Simulation summary

a Σ3 twist (110) grain boundary in Cu with C in hole 1 was studied in DFT (r2SCAN), where its energy of segregation per defect equals -0.597 eV, its boundary energy γ equals 0.469 J/m^2, its excess volume equals 0.361 Å and its specific resistance equals 0.5075 fΩ m².

a (10-14) grain boundary in Ru with S in hole 2 and S for its roomy atom was studied in PET-MAD (a learned potential), where its energy of segregation per defect equals -0.874 eV, its boundary energy γ equals 0.537 J/m^2 and its excess volume equals 0.975 Å.

Cu Σ11(332) with S_Cu at the tight GB site was studied in DFT (r2SCAN), where its energy of segregation per defect equals -0.475 eV, its boundary energy γ equals 0.535 J/m^2, its excess volume equals 0.841 Å and its specific resistance equals 0.5337 fΩ m².